Calculated properties

monoclinic SrLaGaS4 in P2_1/m, (010) facet, terminated by S over SrLaGaS2, from the bulk band edges by r2SCAN+rVV10 -> electron affinity (EA) 4.07 eV
AgPtGaO4 in Imma, (101) surface, ending in half a plane of Ga over Ag, from the bulk band edges by HSE06 -> electron affinity (EA) 3.55 eV
double perovskite Nd2CoMnO6, (10-1) facet, terminated by O over O and O, from the bulk band edges by r2SCAN+U (remark: 4f levels left out) -> electron affinity (EA) 3.99 eV
Ag2HgSnTe3S in Cm, (11-1) surface, ending in Ag over Te, from the bulk band edges by r2SCAN+rVV10 -> electron affinity (EA) 5.05 eV
beta-TeO2 in Pbca, (010) surface, ending in O over Te, O and O, from the bulk band edges by r2SCAN+rVV10 -> electron affinity (EA) 3.92 eV
hexagonal La5Si3O13 in P6_3/m, (0001) facet, terminated by La over 3 O, from the bulk band edges by r²SCAN -> electron affinity (EA) 2.01 eV
monoclinic Ba2W3O10 in C2/m, (100) facet, terminated by half a layer of O over O, from the bulk band edges by HSE06 -> electron affinity (EA) 3.32 eV
orthorhombic Sr2Cu3O5 in Immm, (001) facet, terminated by Cu over O, from the bulk band edges by r²SCAN -> electron affinity (EA) 4.45 eV
KNaThF6 in P-3, (01-11) surface, ending in F over KF2, from the bulk band edges by HSE06 -> electron affinity (EA) 0.74 eV
tetragonal BaSrTi2O6 (BST50) in I4mm, (100) facet, terminated by half a layer of O over BaSrTi2O2, from the bulk band edges by HSE06 -> electron affinity (EA) 3.59 eV
BaNbVO6 in P3, (10-10) surface, ending in half a plane of BaO2 over V, from the bulk band edges by HSE06 -> electron affinity (EA) 3.09 eV
rhombohedral Y3IrO6 in R-3, (21-34) facet, terminated by YO2 over YIrO2, from the bulk band edges by r²SCAN -> electron affinity (EA) 1.13 eV
orthorhombic WO3 (tungsten trioxide) in Pbcm, (100) facet, terminated by half a layer of O over W, from the bulk band edges by HSE06 -> electron affinity (EA) 6.15 eV; vs experimental value: WO3 (P21/c): electron affinity = 6.4 eV
Cs2Cu3ZrF12 in R-3m, (0001) surface, ending in Cs over 3 F, from the bulk band edges by r²SCAN -> electron affinity (EA) 4.80 eV
rhombohedral Rb2Nb6VCl18 in R-3, (10-11) facet, terminated by Cl over 2 Cl, from the bulk band edges by r2SCAN+U -> electron affinity (EA) 4.01 eV
tetragonal Ba2AgTeO6 in I4/m, (101) facet, terminated by Ag over O, from the bulk band edges by r²SCAN -> electron affinity (EA) 3.75 eV
triclinic C24H24Cl6Cu2N4O8 in P-1, (001) facet, terminated by H (out of CuO2H3) over C, N, H (out of CH), C (out of CCl), N, CH, C, C, C (out of CCl) and H, from the bulk band edges by HSE06 -> electron affinity (EA) 3.07 eV
tetragonal Sr2Ti2As2OF2 in I4/mmm, (101) facet, terminated by As over Ti, from the bulk band edges by r²SCAN -> electron affinity (EA) 4.39 eV
orthorhombic CdSiAsP in I2_12_12_1, (110) facet, terminated by As over CdSi, from the bulk band edges by r²SCAN -> electron affinity (EA) 3.85 eV
monoclinic CaPb2UO6 in P2_1/c, (10-1) facet, terminated by O over O, from the bulk band edges by HSE06 -> electron affinity (EA) 2.88 eV
6H-perovskite Ba3YRu2O9, (10-10) facet, terminated by half a layer of Ba2Y2 over O, from the bulk band edges by r²SCAN -> electron affinity (EA) 1.60 eV
BaCa2Te3 in P-3m1, (10-10) surface, ending in Ca (out of CaTe) over Te (out of CaTe) and BaTe, from the bulk band edges by r2SCAN+rVV10 -> electron affinity (EA) 1.71 eV
rhombohedral NaBS2 (sodium metathioborate) in R-3c, (0001) facet, terminated by NaBS2 over NaBS2, from the bulk band edges by r²SCAN -> electron affinity (EA) 2.60 eV
SrLaO2(O2) in Cm, (11-1) surface, ending in O over O and SrLa, from the bulk band edges by r²SCAN -> electron affinity (EA) 4.87 eV
cubic Sr2NiTeO6 in Fm-3m, (110) facet, terminated by 2 O over Sr2NiTeO2, from the bulk band edges by HSE06 -> electron affinity (EA) 3.77 eV
UFe4P12 in Im-3, (310) surface, ending in P over 2 P and 2 P, from the bulk band edges by r²SCAN -> electron affinity (EA) 4.47 eV
La3SbSe6 in Cmc21, (111) surface, ending in La over Se, from the bulk band edges by r2SCAN+rVV10 -> electron affinity (EA) 3.69 eV
ZnIr2S4 in Fd-3m, (111) surface, ending in half a plane of Ir over Zn, from the bulk band edges by HSE06 -> electron affinity (EA) 3.05 eV
cubic GeTe in Fm-3m, (110) surface, ending in GeTe over GeTe, from the bulk band edges by r2SCAN+rVV10 -> electron affinity (EA) 4.14 eV; vs experimental value: GeTe (R3m): electron affinity = 4.2 eV (2e+20 carriers per cm³, from Al-Al2O3-GeTe junction, tunnelling)
LaB3O6 in C2/c, (010) surface, ending in 2 B over 2 O, from the bulk band edges by HSE06 -> electron affinity (EA) 0.83 eV
orthorhombic Sn(SCN)F in Pnma, (011) facet, terminated by Sn over NF, from the bulk band edges by r2SCAN+rVV10 -> electron affinity (EA) 2.55 eV
tetragonal MgCd2ZnSe4 in I-4, (110) facet, terminated by CdZnSe2 over Se, from the bulk band edges by r2SCAN+rVV10 -> electron affinity (EA) 4.53 eV